## rock-salt zinc oxide, +2% biaxial strain parallel to (111), zero out-of-plane strain
GGA-PBE results
mean NN distance: 2.198 Å
minimum distance from O to its nearest neighbors: 2.198 Å
longest O bond length in the first coordination shell: 2.198 Å

## tetragonal BaCaNb2O6 in P4/mmm, on the lattice of SrCaNb2O6
GGA-PBEsol results
mean NN distance: 2.149 Å
mean Ba-site bond distance (CN = 12): 2.867 Å

## CdI2-type FeBr2 in P-3m1, +2% uniaxial strain along [11-20], other dimensions held
rev-vdW-DF2 results
mean NN distance: 2.598 Å
minimum distance from Fe to its nearest neighbors: 2.598 Å
longest Fe bond length in the first coordination shell: 2.619 Å

## trigonal TaHfS2Se2 in P3m1, No. 156, on the lattice of TaMoS2Se2
PBE+D3(BJ) results
mean NN distance: 2.507 Å
mean Hf-site bond distance (CN = 6): 2.553 Å

## trigonal Sn3SSeTe in P3m1, No. 156, on the lattice of Pb3SSeTe
DFT-LDA results
mean NN distance: 2.926 Å
mean Sn-site bond distance (CN = 6): 3.049 Å

## GeSi$_{2}$C$_{3}$ in P3m1, at the lattice parameters of PbSi$_{2}$C$_{3}$
GGA-PBEsol results
mean NN distance: 2.002 Å
mean Ge-site bond distance (CN = 4): 2.060 Å

## ordered Sc$_{0.5}$Al$_{0.5}$N in C2/m, +1.6% biaxial strain parallel to (010), zero out-of-plane strain
GGA-PBE results
mean NN distance: 2.135 Å
minimum distance from N to its nearest neighbors: 2.065 Å
longest N bond length in the first coordination shell: 2.320 Å

## BaPI in Cc, +2.4% biaxial strain parallel to (100), zero out-of-plane strain
GGA-PBEsol results
mean NN distance: 2.869 Å
minimum distance from Ba to its nearest neighbors: 3.361 Å
longest Ba bond length in the first coordination shell: 3.526 Å

## In4AlGaS6, atomically thin sheet, on the lattice of In4AlGaSe6
GGA-PBEsol results
mean NN distance: 2.441 Å
z$_{max}$ − z$_{min}$ of the atomic positions: 5.004 Å
mean S-site bond distance (CN = 3): 2.496 Å

## FeGe2 in Fmmm, +4.5% shear strain between [100] and [001]
GGA-PBEsol results
mean NN distance: 2.472 Å
minimum distance from Ge to its nearest neighbors: 2.472 Å
longest Ge bond length in the first coordination shell: 3.118 Å

## GaAuTe$_{2}$ in R3m, at the lattice parameters of AuInTe$_{2}$
GGA-PBE results
mean NN distance: 2.730 Å
mean Ga-site bond distance (CN = 4): 2.814 Å

## AlGa$_{5}$N$_{6}$ in P3m1, uniaxial [11$\bar{2}$0] strain of +1%, laterally clamped
GGA-PBEsol results
mean NN distance: 1.936 Å
minimum distance from N to its nearest neighbors: 1.899 Å
longest N bond length in the first coordination shell: 1.962 Å